According to r²SCAN, LiSr2Pd4As3 (#115) has a density of states at the Fermi energy of 0.44 per eV per atom.
At the r²SCAN level, barium bismuthate (#74) shows an ε′(633 nm) of 2.1 and an imaginary part of the dielectric function at 633 nm of 0.24.
At the r²SCAN+U shifted to the HSE06 gap level, Ba4Mn3O7(BO3) (#38) shows a refractive index n (λ → ∞) of 2.07, an ion-clamped dielectric constant of 4.27, a real refractive index (589 nm) of 2.16, a long-wavelength Δn of 0.053, a birefringence value (Δn) at λ = 589 nm of 0.055 and a photon energy at which the direct absorption coefficient reaches 1 μm⁻¹ of 2.89 eV.
According to r²SCAN, Ni2Pt8Zn (C2/m) has a calculated band gap in the presence of spin-orbit coupling of 0.00 eV.
At the HSE level, Li2EuPb (#225) shows a calculated band gap of 0.00 eV.
At the r²SCAN+rVV10 level, Rb3Mg2CdCl9 (P-3m1) shows an ab-plane hole mass of 1.9 m₀ and an effective hole mass along the crystallographic c axis of 2.0 m₀.
At the r²SCAN level, Ca2MgIrO6 (#12) shows a hole effective mass mh* at 21° to the [101] axis of 1.6 m₀, a mh* (∥ b) of 2.7 m₀ and a hole effective mass mh* at 14° to the [10−1] axis of 3.7 m₀.
According to r²SCAN, La3Mg2Ge4 (C2/m) has a bulk modulus of 63 GPa.
According to r²SCAN, PaIrPd2 (P4/mmm) has a resistivity × MFP, worst axis of 141 ×10⁻¹⁶ Ω m².
According to r²SCAN, Sc5PdAu4 (#123) has a spectral position of the reflectivity minimum of 500 nm and a reflectance at the dip of 23 %.
At the r²SCAN level, YFeSb2 (#129) shows a shortest Fe–Sb bond length of 2.71 angstrom, a shortest Sb–Sb distance of 2.96 angstrom and a shortest Y–Sb bond length of 3.15 angstrom.
According to r²SCAN+rVV10, CaHfBi2 (#166) has an absolute value of the nuclear quadrupole coupling constant of hafnium of 531 MHz, a highest Hf NQR frequency of 114 MHz, a Bi-site Vzz of -6.99 ×10²¹ V/m², an asymmetry parameter η of the Bi EFG tensor of 0.00, an absolute value of the nuclear quadrupole coupling constant of bismuth of 71.3 MHz and a highest Bi NQR frequency of 11.9 MHz.
According to r²SCAN+U, Rb4VF6 (#167) has a number of electrons in occupied 4p states per Rb atom of 6.0, an occupied Rb 4p band center relative to the valence band maximum of -11.87 eV, a number of electrons in occupied 3d states per V atom of 3.4, an occupied V 3d band center relative to the valence band maximum of -0.76 eV, a number of electrons in occupied 2p states per F atom of 5.7 and an occupied F 2p band center relative to the valence band maximum of -5.41 eV.
At the r²SCAN level, Sr5Mo2N7 (#2) shows a shear modulus of 34.7 GPa, an E-modulus of 89.5 GPa, a Poisson's ratio (μ) of 0.29, a density of 4.84 g/cc, a bulk modulus (K) of 67.4 GPa and a universal anisotropy index (5G_V/GR + KV/KR − 6) of 0.73.
According to r²SCAN+rVV10, CsPuGeSe3 (#11) has a conduction-band effective mass of 0.47 m₀.
According to r²SCAN, CaRh3Zn2 (#191) has an ωp of 3.78 eV, a r.m.s. Fermi speed of 3.33 ×10⁵ m/s, a bulk resistivity × electron mean free path of 13.8 ×10⁻¹⁶ Ω m², a minimum plasma frequency of 3.66 eV, a largest principal plasma frequency of 4.01 eV and a best-axis ρλ of 13.3 ×10⁻¹⁶ Ω m².
According to r²SCAN, La2As4O9 (#2) has a mh at 6° to the (001) plane normal of 1.1 m₀, a hole eff. mass (18° from bc-plane normal) of 4.8 m₀ and a mh* (15° from b) of 8.8 m₀.
At the r²SCAN+rVV10 level, Rb4LiNp3S8 (#166) shows a shortest Np–S bond length of 2.73 angstrom, a shortest Li–S bond length of 2.82 angstrom and a shortest Rb–S bond length of 3.27 angstrom.
At the r²SCAN level, LuY7O12 (#24) shows a number of electrons in occupied 2p states per O atom of 4.9 and an occupied O 2p band center relative to the valence band maximum of -1.51 eV.
At the r²SCAN+U level, tetragonal bismuth cobaltite shows an ab-plane hole mass of 0.95 m₀ and an effective hole mass along the crystallographic c axis of 5.2 m₀.
At the r²SCAN+rVV10 level, RbPbBi (#44) shows an ε′(633 nm) of -15 and an imaginary part of the dielectric function at 633 nm of 14.
At the r²SCAN+rVV10 level, AuSnAsTe3 (P21/m) shows a number of electrons in occupied 4s states per As atom of 1.9, an occupied As 4s band center relative to the valence band maximum of -10.66 eV, a number of electrons in occupied 4p states per As atom of 3.0, an occupied As 4p band center relative to the valence band maximum of -4.06 eV, a number of electrons in occupied 5s states per Te atom of 1.9 and an occupied Te 5s band center relative to the valence band maximum of -11.17 eV.
According to r²SCAN, Zr4GaC2S (P-6m2) has an interband ε2 at 3 eV of 12 and an interband ε2 at 5 eV of 9.0.
According to r²SCAN, Y3Ir2PdIn3 (#189) has an elastic tensor component C11 of 154 GPa, an elastic tensor component C12 of 93.4 GPa, an elastic tensor component C13 of 93.9 GPa, an elastic tensor component C33 of 135 GPa and an elastic tensor component C44 of 54.2 GPa.